Ir(hfac)(CO)2 adsorbed on Ir(211) precovered with 1.1 hfac per nm², 1.82 nm² cell, hfac: hexafluoroacetylacetonate | rev-vdW-DF2 | nearest-neighbor distance from adsorbate Ir to surface Ir 2.54 Å | d(C_ads–Ir_surf), shortest 2.06 Å | d(O_ads–Ir_surf), shortest 2.00 Å | longest iridium-carbon bond length in the adsorbate 2.16 Å | longest carbon-oxygen bond length in the adsorbate 1.35 Å | maximum C-C bond length within the adsorbate 1.56 Å